Calculated properties

crystal	space group	theory	electrons per atom (filled shells, Fe 3d)	band centre from the valence band top (filled shells, Fe 3d) [eV]	electrons per atom (filled shells, Np 6d)	electrons per atom (filled shells, Np 5f)	band centre from the valence band top (filled shells, Np 5f) [eV]	electrons per atom (filled shells, Br 4p)
FeNpBr6	P-31m	r²SCAN+U+rVV10	6.2	-4.07	2.2	3.9	-0.64	5.3